Calculated properties

At the r²SCAN molecular dynamics level, one impact of a neutral 50 eV Ar atom on hydroxylated monoclinic HfO2(-111), with 2.3 terminal OH, 2.3 bridging OH and 2.3 H2O per nm² (incident along the normal, aimed at a point 0.1 Å from the highest Hf atom, on a line that passes 1.78 Å from O 1.0 Å below the top and 0.10 Å from Hf 2.1 Å below the top, slab at 0 K) (remark: the pseudopotentials make the closest collision's repulsion too high; one trajectory, not a mean) shows a max. Ar depth relative to the highest host atom (positive below, negative above) of 0.79 Å, a closest-approach distance r_min of the projectile to any hydrogen atom of 2.17 Å, a closest-approach distance r_min of the projectile to any hafnium atom of 1.38 Å and a closest-approach distance r_min of the projectile to any oxygen atom of 1.98 Å.